Computed values

Boltzmann equation in r²SCAN run on rhombohedral Be2GeO4 in No. 148, temperature: 300 finished: average lattice thermal conductivity at 300 K from the Boltzmann transport equation with r2SCAN = 31.48 W/(m·K), lowest directional κ_L at 300 K (r2SCAN) = 26.7 W/(m·K), ratio of κ_L in the most conductive direction to that in the least conductive at 300 K (Boltzmann transport, r²SCAN) = 1.54, r2SCAN BTE mode-averaged phonon linewidth normalized by frequency at 300 K = 0.41 %, wave-like tunneling fraction of the lattice thermal conductivity at 300 K from the Boltzmann transport equation with r2SCAN = 1.72 %